Computed values

r²SCAN predicts that a Ga atom (bonded to 4 O; 3.13 Å from the defect) at interstitial H (charge -1; as H on metal; nearest metals Ga at 1.6 Å, In at 2.4 Å, Zn at 2.9 Å, Ga at 2.9 Å and Ga at 3.0 Å) in amorphous phase of In-Ga-Zn-O with 1:3:6 cation stoichiometry (remark: such values missed their lab check; a learned potential made the glass; usually not the lowest form at this charge) has a ⁷¹Ga C_Q of 22.5 MHz and a quadrupole asymmetry parameter η of 0.47.

LAK on r2SCAN geometries predicts that a Ga atom (bonded to 5 O; 3.76 Å from the defect) at interstitial H (charge -1; as H on metal; nearest metals Zn at 1.6 Å, Zn at 1.7 Å, In at 3.2 Å, In at 3.4 Å and Zn at 3.4 Å) in low-density amorphous InGaZnO4 (5.53 g/cm³) (remark: such values missed their lab check; a learned potential made the glass; usually not the lowest form at this charge) has a ⁷¹Ga C_Q of -16.4 MHz.

HSE06 on r2SCAN geometries predicts that a Ga atom (bonded to 4 O; to 5 O without the defect; 2.27 Å from the defect) at an O vacancy (charge 0; the missing O was bonded to 1 In and 3 Ga; nearest metals In at 1.8 Å, Ga at 1.9 Å, Ga at 2.3 Å, Ga at 2.3 Å and Ga at 3.2 Å) in amorphous In-Ga-O with In:Ga = 1:2 (remark: such values missed their lab check; a learned potential made the glass) has a ⁷¹Ga C_Q of -18.7 MHz.

r²SCAN predicts that a Ga atom (bonded to 5 O; 3.88 Å from the defect) at interstitial H (charge -1; as a hydroxyl; nearest metals Ga at 2.5 Å, Ga at 2.6 Å, Ga at 2.6 Å, In at 2.7 Å and Ga at 3.4 Å) in amorphous phase of In-Ga-Zn-O with 1:2:1 cation stoichiometry (remark: such values missed their lab check; a learned potential made the glass; metals trap two of the electrons, and in HSE06 such forms are almost never as stable as charge +1; includes a lasting rearrangement of the glass; the sign means little, as η is near 1) has a ⁷¹Ga C_Q of 10.1 MHz and a quadrupole asymmetry parameter η of 0.99.

LAK on r2SCAN geometries gives a Ga atom (bonded to 4 O; 3.23 Å from the defect) at an O vacancy (charge 0; the missing O was bonded to 2 Ga and 2 Zn; nearest metals Zn at 1.6 Å, Ga at 1.6 Å, Zn at 2.2 Å, Ga at 2.3 Å and Ga at 3.2 Å) in amorphous Ga-Zn oxide (Ga:Zn = 5:1) (remark: such values missed their lab check; a learned potential made the glass) a ⁷¹Ga C_Q of 11.1 MHz.

HSE06 on r2SCAN geometries gives a Ga atom (bonded to 5 O; to 4 O without the defect; 3.82 Å from the defect) at interstitial H (charge -1; as H on metal; nearest metals Ga at 1.6 Å, Ga at 2.1 Å, Ga at 2.8 Å, Ga at 2.8 Å and Ga at 3.5 Å) in amorphous Ga2O3 (remark: such values missed their lab check; a learned potential made the glass; usually not the lowest form at this charge) a ⁷¹Ga C_Q of 16.0 MHz.

LAK on r2SCAN geometries gives a Ga atom (bonded to 4 O at 1.83 to 1.92 Å) (the higher in coupling of 2 such) in amorphous Ga-Zn oxide (Ga:Zn = 1:1) (defect-free, quenched sample 2) (remark: such values missed their lab check; a learned potential made the glass) a ⁷¹Ga C_Q of 18.6 MHz.

r²SCAN gives a Ga atom (bonded to 5 O; 3.96 Å from the defect) at an O vacancy holding two H (charge 0; as two H on metals; the missing O was bonded to 3 In; nearest metals In at 2.0 Å, In at 2.2 Å, In at 2.3 Å, Ga at 3.0 Å and Zn at 3.1 Å) in amorphous In-Ga-Zn oxide (In:Ga:Zn = 4:2:3) (remark: such values missed their lab check; a learned potential made the glass) a ⁷¹Ga C_Q of 12.0 MHz and a quadrupole asymmetry parameter η of 0.69.

r²SCAN predicts that a Ga atom (bonded to 4 O; 3.24 Å from the defect) at interstitial H (charge -1; as H on metal; nearest metals Ga at 1.7 Å, Ga at 1.8 Å, Ga at 3.2 Å, Ga at 3.3 Å and Ga at 3.6 Å) in amorphous Ga-Zn-O with Ga:Zn = 2:1 (remark: such values missed their lab check; a learned potential made the glass; usually not the lowest form at this charge; includes a lasting rearrangement of the glass) has a ⁷¹Ga C_Q of 14.9 MHz and a quadrupole asymmetry parameter η of 0.30.

r2SCAN with semicore states gives a Ga atom (bonded to 5 O at 1.84 to 2.08 Å) (the higher in coupling of 2 such) in amorphous In-Ga-Zn oxide (In:Ga:Zn = 1:3:2) (defect-free, quenched sample 3) (remark: such values missed their lab check; a learned potential made the glass) a ⁷¹Ga C_Q of -10.9 MHz.

LAK on r2SCAN geometries gives a Ga atom (neighbours O at 1.77, 1.83, 1.87 and 1.91 Å; nearest metal In at 2.65 Å; 2.71 Å from the defect) at an O vacancy (charge +2; the missing O was bonded to 2 In and 2 Ga; nearest metals Ga at 2.2 Å, In at 2.6 Å, In at 2.7 Å, Ga at 2.7 Å and Ga at 3.4 Å) in amorphous In-Ga-O with In:Ga = 2:1 (remark: such values missed their lab check; a learned potential made the glass) a ⁷¹Ga C_Q of -26.8 MHz and a quadrupole asymmetry parameter η of 0.47.

r2SCAN with semicore states gives a Ga atom (bonded to 5 O at 1.86 to 2.12 Å) in amorphous phase of In-Ga-Zn-O with 3:1:2 cation stoichiometry (defect-free, melt-quenched sample 6) (remark: such values missed their lab check; a learned potential made the glass; the sign means little, as η is near 1) a ⁷¹Ga C_Q of 10.0 MHz.

r²SCAN predicts that a Ga atom (bonded to 4 O; 3.95 Å from the defect) at an O vacancy holding two H (charge 0; as two H on metals; the missing O was bonded to 2 In, 1 Ga and 1 Zn; nearest metals Zn at 1.9 Å, Ga at 2.1 Å, In at 2.5 Å, In at 3.1 Å and In at 3.6 Å) in amorphous phase of In-Ga-Zn-O with 3:2:1 cation stoichiometry (remark: such values missed their lab check; a learned potential made the glass; the sign means little, as η is near 1) has a ⁷¹Ga C_Q of 8.4 MHz and a quadrupole asymmetry parameter η of 0.96.

LAK on r2SCAN geometries gives a Ga atom (bonded to 4 O at 1.84 to 1.89 Å) in amorphous phase of In-Ga-Zn-O with 2:2:1 cation stoichiometry (defect-free, melt-quenched sample 8) (remark: such values missed their lab check; a learned potential made the glass; the sign means little, as η is near 1) a ⁷¹Ga C_Q of 16.1 MHz.

r²SCAN predicts that a Ga atom (bonded to 4 O at 1.83 to 1.87 Å) in amorphous phase of In-Ga-Zn-O with 1:1:4 cation stoichiometry (defect-free, melt-quenched sample 3) (remark: such values missed their lab check; a learned potential made the glass) has a ⁷¹Ga C_Q of -9.1 MHz and a quadrupole asymmetry parameter η of 0.60.

LAK on r2SCAN geometries predicts that a Ga atom (bonded to 4 O; 3.52 Å from the defect) at an O vacancy holding two H (charge +2; as one H on metal and a hydroxyl; the missing O was bonded to 1 In and 2 Zn; nearest metals Zn at 1.9 Å, In at 2.2 Å, Zn at 2.4 Å, In at 3.1 Å and Zn at 3.6 Å) in amorphous phase of In-Ga-Zn-O with 2:1:3 cation stoichiometry (remark: such values missed their lab check; a learned potential made the glass) has a ⁷¹Ga C_Q of 12.7 MHz.

HSE06 on r2SCAN geometries predicts that a Ga atom (bonded to 5 O at 1.89 to 2.09 Å) in amorphous In-Ga-O with In:Ga = 1:1 (defect-free, melt-quenched sample 3) (remark: such values missed their lab check; a learned potential made the glass) has a ⁷¹Ga C_Q of -13.5 MHz.

r2SCAN with semicore states gives a Ga atom (bonded to 4 O at 1.82 to 1.89 Å) in amorphous phase of In-Ga-Zn-O with 10:1:1 cation stoichiometry (defect-free, melt-quenched sample 2) (remark: such values missed their lab check; a learned potential made the glass) a ⁷¹Ga C_Q of 17.7 MHz.

r²SCAN predicts that a Ga atom (bonded to 4 O; 3.62 Å from the defect) at an O vacancy holding one H (charge +1; as H on metal; the missing O was bonded to 2 In, 1 Ga and 1 Zn; nearest metals Ga at 2.0 Å, In at 2.3 Å, In at 2.5 Å, Zn at 2.5 Å and In at 3.4 Å) in amorphous phase of In-Ga-Zn-O with 5:1:3 cation stoichiometry (remark: such values missed their lab check; a learned potential made the glass) has a ⁷¹Ga C_Q of 13.0 MHz and a quadrupole asymmetry parameter η of 0.74.

r²SCAN predicts that a Ga atom (bonded to 4 O; 3.67 Å from the defect) at an O vacancy holding one H (charge -1; as H on metal; the missing O was bonded to 1 In and 2 Ga; nearest metals Ga at 1.9 Å, In at 2.0 Å, Ga at 2.4 Å, Ga at 3.4 Å and Ga at 3.6 Å) in amorphous In-Ga-O with In:Ga = 1:5 (remark: such values missed their lab check; a learned potential made the glass; metals trap two of the electrons, and in HSE06 such forms are almost never as stable as charge +1) has a ⁷¹Ga C_Q of -15.1 MHz and a quadrupole asymmetry parameter η of 0.85.

LAK on r2SCAN geometries gives a Ga atom (bonded to 5 O; to 4 O without the defect; 2.54 Å from the defect) at interstitial H (charge +1; as a hydroxyl; nearest metals Ga at 2.5 Å, Zn at 2.6 Å, In at 2.7 Å, In at 2.9 Å and In at 3.1 Å) in amorphous phase of In-Ga-Zn-O with 3:1:1 cation stoichiometry (remark: such values missed their lab check; a learned potential made the glass) a ⁷¹Ga C_Q of -22.8 MHz.

r²SCAN gives a Ga atom (bonded to 4 O; 3.39 Å from the defect) at an O vacancy holding two H (charge 0; as two H on metals; the missing O was bonded to 2 In and 2 Zn; nearest metals Zn at 1.8 Å, In at 2.2 Å, In at 2.4 Å, Zn at 3.0 Å and Ga at 3.4 Å) in amorphous In-Ga-Zn oxide (In:Ga:Zn = 1:1:2) (remark: such values missed their lab check; a learned potential made the glass) a ⁷¹Ga C_Q of -11.1 MHz and a quadrupole asymmetry parameter η of 0.62.

HSE06 on r2SCAN geometries gives a Ga atom (bonded to 5 O; 2.56 Å from the defect) at interstitial H (charge -1; as a hydroxyl; nearest metals Zn at 2.5 Å, Ga at 2.5 Å, Ga at 2.6 Å, Ga at 2.8 Å and Ga at 3.2 Å) in amorphous phase of In-Ga-Zn-O with 2:3:1 cation stoichiometry (remark: such values missed their lab check; a learned potential made the glass; metals trap two of the electrons, and in HSE06 such forms are almost never as stable as charge +1) a ⁷¹Ga C_Q of -7.7 MHz.